First-principles data

Compound	System	Method	Mean Zr charge state from Bader partitioning, positive for electron loss [e]	Mean O charge state from Bader partitioning, positive for electron loss [e]
monoclinic ZrO2 (P21/c)	clamped to the polar phase's (001) plane at 0% biaxial strain, in its own lowest orientation	r2SCAN+rVV10	2.68	-1.34